Computed values

TiTaCN [R-3m] by DFT (r2SCAN) => formation enthalpy -1.24 eV/atom
manganese mononitride [P-62m] by RPA@PBEsol (remark: doubtful: it includes the strain energy of another functional's geometry) => formation enthalpy -0.03 eV/atom
YRu2Cu2C [P4/mmm] by optPBE-vdW => formation enthalpy -0.12 eV/atom
CuCdZn5Se7 [R3m] by DFT (PBEsol) => formation enthalpy -0.55 eV/atom
HfZr2Se3Te3 [P3m1] by rVV10 => formation enthalpy -1.06 eV/atom
Ca2AuGa3 [Cm] by DFT (LDA) (remark: doubtful: it includes the strain energy of another functional's geometry) => formation enthalpy -0.68 eV/atom
LaAsTe [P4/nmm] by MACE-MPA-0 (machine-learned potential) => formation enthalpy -1.28 eV/atom
CdMgSTe [Pmm2] by PBEsol+D3(BJ) (remark: doubtful: it includes the strain energy of another functional's geometry) => formation enthalpy -0.74 eV/atom
magnesium sulfate [I41/amd] by DFT (LDA) => formation enthalpy -2.26 eV/atom; vs experimental value: MgSO4 (phase not stated): formation enthalpy = -2.208 eV/atom (298 K)
LaCuRhGe2 [I-4m2] by r²SCAN+rVV10 => formation enthalpy -0.72 eV/atom
PbSi2Ge3 [Imm2] by PET-OMAD-S (machine-learned potential) => formation enthalpy 0.14 eV/atom
Sn4SSe2Te [Pmm2] by rev-vdW-DF2 => formation enthalpy -0.44 eV/atom
Ga4PN2Sb [R3m] by PET-OMAD-S (machine-learned potential) => formation enthalpy -0.16 eV/atom
RuPdNi2Si8 [P4/mmm] by mBEEF => formation enthalpy -0.28 eV/atom
CaRu2C2 [Fddd] by DFT (r2SCAN) => formation enthalpy -0.18 eV/atom
AgInSiS4 [I-4] by mBEEF => formation enthalpy -0.63 eV/atom
Ag2Ga3Al3 [R32] by PET-OMAD-S (machine-learned potential) => formation enthalpy 0.04 eV/atom
Cu8SnSi [P4/m] by optPBE-vdW => formation enthalpy 0.03 eV/atom
ScAgNiSn [F-43m] by RPA@r²SCAN => formation enthalpy -0.40 eV/atom
antiperovskite potassium auride oxide by DFT (LDA) => formation enthalpy -0.80 eV/atom
InAl5N6 [P31m] by PET-OMAD-S+D3(BJ) (machine-learned potential) => formation enthalpy -1.29 eV/atom
Mg6Ga2N [Fm-3m] by DFT (LDA) => formation enthalpy -0.39 eV/atom
Ta2NbV3 [R-3m] by r²SCAN-L => formation enthalpy -0.04 eV/atom
LaYRhNi [Amm2] by AM05 (remark: doubtful: it includes the strain energy of another functional's geometry) => formation enthalpy -0.50 eV/atom
In5Ga2As7 [R3m] by PET-OMAD-S (machine-learned potential) => formation enthalpy -0.21 eV/atom
Al4AsBi3 [P-43m] by OFR2 => formation enthalpy -0.08 eV/atom
Zr3Pt2PdZn3 [P-62m] by PET-OMAD-S (machine-learned potential) => formation enthalpy -0.79 eV/atom
BeMg4Se3Te2 [Imm2] by DFT (PBEsol) => formation enthalpy -0.91 eV/atom
PtLiAgSb [F-43m] by AM05 => formation enthalpy -0.36 eV/atom
Sr6Te2S3Se [C2] by DFT (r2SCAN) => formation enthalpy -2.28 eV/atom
MgCd3Se4 [P-43m] by DFT (PBEsol) => formation enthalpy -0.73 eV/atom
CaPd2As4 [I4/mmm] by DFT (PBEsol) => formation enthalpy -0.35 eV/atom